Calculated properties

compound  case  method  remark  initial-state contribution to the O 1s binding energy shift from the average over O atoms in the defect-free film [eV]
amorphous InGaZnO_x (In/Ga/Zn molar ratio 1/1/4)  O atom (neighbours Zn at 2.01 Å (which has 4 O), Zn at 2.03 Å (4 O), In at 2.14 Å (5 O), In at 2.22 Å (5 O)), defect-free, quenched sample 1  r2SCAN  not checked against measurements; a learned potential made the glass  0.45